PbAl2O5 (space group Cmcm) by HSE06 => volume 11.5 Å³/atom